DFT results

According to r2SCAN, CuCoTiO₄ (space group Imma) has a density of 5.20 g/cm³, an E_hull (compound itself excluded from the hull) of 127 meV/atom and an atomisation energy per atom of 5.46 eV atom⁻¹.
According to r2SCAN, CaNi3B2 (space group P6/mmm) has a density of 6.03 g/cm³, an E_hull (compound itself excluded from the hull) of 30 meV/atom, an atomisation energy per atom of 5.09 eV atom⁻¹ and a Fermi-level density of states of 0.42 per eV per atom.
According to r²SCAN+U, AgCoF₅ (space group P4/m) has a density of 3.84 g/cm³ and an E_hull (compound itself excluded from the hull) of 75 meV/atom.
According to PBE, VP₂O₇ (space group P1̄) has a density of 2.82 g/cm³, an E_hull (compound itself excluded from the hull) of 65 meV/atom and an atomisation energy per atom of 5.56 eV atom⁻¹.
At the r2SCAN level, KTlPbBr₄ (space group Imma) shows a density of 4.37 g/cm³, an E_hull (compound itself excluded from the hull) of 53 meV/atom and an atomisation energy per atom of 2.85 eV atom⁻¹.
At the r2SCAN level, ThHfPt₂ (space group Pmn2₁) (ISPIN = 1) shows a density of 15.48 g/cm³, an atomisation energy per atom of 7.14 eV atom⁻¹ and a Fermi-level density of states of 0.652 per eV per atom.
According to r2SCAN, LiBiSe₂ (space group P3̄m1) has a density of 6.33 g/cm³, an E_hull (compound itself excluded from the hull) of 26 meV/atom and an atomisation energy per atom of 3.02 eV atom⁻¹.
According to PBE, MoNiAs (space group Pnma) has a density of 9.29 g/cm³, an E_hull (compound itself excluded from the hull) of 78 meV/atom, an atomisation energy per atom of 4.84 eV atom⁻¹ and a Fermi-level density of states of 1.01 per eV per atom.
At the PBE level, Zr3O4S2 (space group I4/mmm) shows a density of 5.71 g/cm³, an E_hull (compound itself excluded from the hull) of 44 meV/atom and an atomisation energy per atom of 6.90 eV atom⁻¹.
According to r²SCAN+U+rVV10, SrFeScO₄ (space group P1̄) has a density of 4.39 g/cm³ and an E_hull (compound itself excluded from the hull) of 67 meV/atom.
According to vdW-DF-cx, Lu₂O₂Se (space group P3̄m1) has a density of 9.54 g/cm³ and an E_hull (compound itself excluded from the hull) of -81 meV/atom.
According to r²SCAN+D4, GaTeBr (space group Pnma) has a density of 4.75 g/cm³ and an E_hull (compound itself excluded from the hull) of 5 meV/atom. Experimentally, GaTeBr (phase not stated) has a density of 4.83 g/cm³.
At the r²SCAN+rVV10 level, Mn₁₄Ni₈Si₇ (space group Fm3̄m) shows a density of 6.59 g/cm³, an E_hull (compound itself excluded from the hull) of 66 meV/atom, an atomisation energy per atom of 4.56 eV atom⁻¹ and a Fermi-level density of states of 0.41 per eV per atom.
According to r²SCAN+U, Mo2O3 (space group Fddd) has a density of 6.15 g/cm³.
According to r²SCAN+rVV10, Rb₂KCdCl₅ (space group Pmm2) has a density of 2.86 g/cm³, an E_hull (compound itself excluded from the hull) of 56 meV/atom and an atomisation energy per atom of 3.15 eV atom⁻¹.
At the r²SCAN+U level, Na₂MnF₅ (space group P4/m) shows a density of 2.64 g/cm³ and an E_hull (compound itself excluded from the hull) of 122 meV/atom.